Computed values

bare Pt(111), one impact of a neutral 14.3 eV Xe atom, incident at 45° from the normal, on a line that passes 1.09 Å from Pt at the top and 1.00 Å from Pt at the top, slab at 0 K by r²SCAN molecular dynamics (remark: one trajectory, not a mean) => kinetic energy of the retained atoms at the end of the 336 fs run 2.78 eV, increase in potential energy at the end of the 336 fs run 1.86 eV, dissipated energy E_diss from damping that mimics the surrounding solid (end of run, 336 fs) 2.38 eV
clean W(100) surface, one impact of a neutral 25 eV He atom, incident along the normal, on a line that passes 0.42 Å from W at the top and 1.76 Å from W 1.5 Å below the top, slab at 0 K by r²SCAN molecular dynamics (remark: one trajectory, not a mean) => kinetic energy of the retained atoms at the end of the 93 fs run 0.52 eV, increase in potential energy at the end of the 93 fs run 1.01 eV, dissipated energy E_diss from damping that mimics the surrounding solid (end of run, 93 fs) 0.02 eV
clean Cu(111) surface, one impact of a neutral 25 eV Ne atom, 0° off normal, aimed 0.1 Å from the uppermost Cu, initial line of flight 0.10 Å from top Cu and 1.36 Å from Cu at depth 2.1 Å, T_sub = 0 K by r²SCAN molecular dynamics (remark: the pseudopotentials make the closest collision's repulsion too low; one trajectory, not a mean) => kinetic energy of the retained atoms at the end of the 176 fs run 4.87 eV, increase in potential energy at the end of the 176 fs run 7.86 eV, dissipated energy E_diss from damping that mimics the surrounding solid (end of run, 176 fs) 4.14 eV
m-HfO₂(1̄11) fluorinated to 18.3 F atoms/nm², one impact of a neutral 25 eV Ar atom, incident along the normal, aimed at a point 0.1 Å from the highest atom, which is F, on a line that passes 0.08 Å from F 1.8 Å above the top and 0.69 Å from Hf at the top, slab at 0 K by r²SCAN molecular dynamics (remark: the total energy wasn't well conserved; one trajectory, not a mean) => kinetic energy of the retained atoms at the end of the 393 fs run 6.85 eV, increase in potential energy at the end of the 393 fs run 8.67 eV, dissipated energy E_diss from damping that mimics the surrounding solid (end of run, 393 fs) 9.89 eV